Simulation summary

Calculations on ordered In1.5Ga1.5N2As (space group P3m1, no. 156) with PET-MAD-S 1.6 (machine-learned potential) yield a G_VRH of 39.16 GPa, a Young's modulus (Voigt–Reuss–Hill average) of 104.4 GPa, an elastic stiffness constant C11 of 145.4 GPa, an elastic stiffness constant C12 of 77.07 GPa, an elastic stiffness constant C13 of 74.65 GPa and an elastic stiffness constant C33 of 206.1 GPa.

Calculations on MgPb4SSe4 (space group I4mm, no. 107) ((110) plane strained biaxially by +0.8%) with MACE-MPA-0 (machine-learned potential) yield a mean atomic volume of 29 Å^3/atom.

With PBEsol, we obtain for MnCoSb2As2 (space group Pm, no. 6) (at 16 GPa) a near-Fermi-level density of states (DOS, window half-width ≈ 0.2 eV) of 0.572 states/eV per atom, a spin polarization around the Fermi energy of -39.90 % and a largest atomic spin magnetic moment of 0.665 μ_B.

Calculations on ordered TiGe0.25Si1.75 (space group C2, no. 5) (under uniaxial strain of +3% in the [001] direction) with PBEsol yield a lattice parameter a of 4.754 Å, a length of lattice vector b of 8.214 Å, a cell length c of 8.787 Å, a ρ_calc of 4.459 g cm⁻³, an avg. NN distance r_NN of 2.571 Å and a shortest center-to-vertex distance in the Si coordination polyhedron of 2.536 Å.